Simulation summary

Within hybrid DFT (HSE06), interstitial tungsten (W_i) in 4H-silicon carbide (P6_3mc) (4H polytype, charge +3, spin 1/2, about Cs symmetry, nucleus: C with 4 Si at 1.83 to 1.90 Å, 3.94 Å from the atom with the most spin, mean of 2 alike) is found to have an isotropic ¹³C hyperfine coupling constant of 14.5 MHz, a ¹³C anisotropic hyperfine parameter b (A∥ = a + 2b) of 1.78 MHz, a Voronoi spin population of the atom of 0.016 electrons, a N_s↑ − N_s↓ in the atom's PAW sphere of 0.002 electrons and a site-projected net spin of p character (PAW sphere) of 0.009 electrons.